formula & case & theory & remark & ΔE$_{rxn}$ (separated reactants → adsorbed products) [eV] \\
\hline
amorphous HfO2 with 6.7 OH per nm² & reaction OctSH → C8H17S* + H* (by S-H scission; OctSH = 1-octanethiol), 2.39 nm² cell & optB88-vdW//r²SCAN+rVV10 & not checked against measurements; one patch of a glass that a learned potential made; the product is barely a minimum & -1.24 \\